DFT results

* Sb2 Se3, 2D sheet, two layers, parallel, Se over a deeper Se: revPBE+D3(BJ) ionization potential 5.06 eV
* I2 Pb1, 2D sheet, two layers, turned 180°, I over a deeper I: DFT (LDA) ionization potential 6.26 eV
* S2 W1, 2D sheet, two layers, turned 180°, S over W: HSE06@PBE ionization potential 5.48 eV
* ordered In0.5Ga0.5S, 2D sheet, two layers, parallel, S over a hollow: PBE+D3(BJ) (remark: doubtful) ionization potential 5.68 eV
* WSSe, sheet, two layers, turned 180°, S over W: DFT (PBE) (remark: doubtful) ionization potential 4.24 eV
* CdCl2, sheet, two layers, turned 180°, Cl over a deeper Cl: PBEsol+D3 ionization potential 8.05 eV
* ordered In0.5Ga0.5Te, 2D sheet, two layers, turned 180°, Te over a hollow: PBE+D3(BJ) (remark: doubtful) ionization potential 4.99 eV
* Cd1 Sc2 Se4, 2D sheet, two layers, parallel, Se over a deeper Se: DFT (PBE) ionization potential 5.42 eV
* ordered GaSe0.5S0.5, 2D sheet: DFT (r2SCAN) (remark: doubtful) ionization potential 6.45 eV
* Mo1 Te2, 2D sheet: HSE06@PBE ionization potential 4.96 eV
* MnBi2Te4, sheet, two layers, parallel, Te over Bi: PBE+D3(BJ) ionization potential 4.57 eV
* InTe, sheet: PBE+D3(BJ) ionization potential 5.46 eV
* As1 Sb1 Se2 Te1, 2D sheet, two layers, turned 180°, Se over Se: DFT (LDA) (remark: doubtful) ionization potential 5.37 eV
* Ga1 Se1, 2D sheet, two layers, turned 180°, Se over Se: PBE+D3(BJ) ionization potential 5.57 eV
* In2SeS, sheet, two layers, turned 180°, Se over In: HSE06@PBE (remark: doubtful) ionization potential 6.48 eV
* S2 Sn1, 2D sheet, two layers, parallel, S over a deeper S: optB88-vdW ionization potential 6.93 eV
* BiSbTe3, sheet, two layers, parallel, Te over Te: PBE+D3(BJ) (remark: doubtful) ionization potential 4.93 eV
* Ga1 S3 Sc1, 2D sheet: PBE+D3(BJ) (remark: doubtful) ionization potential 5.00 eV
* Se2 W1, 2D sheet, two layers, parallel, Se over Se: HSE06@PBE (remark: doubtful: the step to a band edge, which was taken from another method's bands, may not hold here) ionization potential 5.28 eV
* C1 S1 Si1 Sn1, 2D sheet, two layers, parallel, Sn over Sn: PBE+D3(BJ) (remark: doubtful) ionization potential 3.64 eV
* Ga1 Te1, 2D sheet: DFT (LDA) ionization potential 5.57 eV
* InS, sheet, two layers, parallel, S over S: PBE+D3(BJ) ionization potential 6.20 eV
* MoSe2, sheet, two layers, parallel, Se over Se: PBE+D3(BJ) ionization potential 5.26 eV
* Br2 Cd1, 2D sheet, two layers, parallel, Br over a deeper Br: r2SCAN+D3(BJ) ionization potential 7.58 eV
* PtSe2, sheet, two layers, turned 180°, Se over a deeper Se: hybrid DFT (HSE06) (remark: doubtful) ionization potential 5.39 eV
* Bi2Te3, sheet, two layers, parallel, Te over a deeper Te: rSCAN ionization potential 5.14 eV
* Bi1 Sb1 Sn1 Te4, 2D sheet: WC ionization potential 5.06 eV
* BiSbSeTe2, sheet, two layers, turned 180°, Te over Sb: r2SCAN+rVV10 (remark: doubtful) ionization potential 4.99 eV
* Cd1 I2, 2D sheet: DFT (LDA) ionization potential 6.35 eV
* Se1 Te1 W1, 2D sheet, two layers, turned 180°, Te over Se: DFT (r2SCAN) (remark: doubtful) ionization potential 5.46 eV
* B1 N1, 2D sheet, two layers, parallel, N over B: DFT (LDA) (remark: doubtful) ionization potential 6.04 eV
* InGaSe2, sheet, two layers, parallel, Se over Se: HSEsol (remark: doubtful) ionization potential 6.35 eV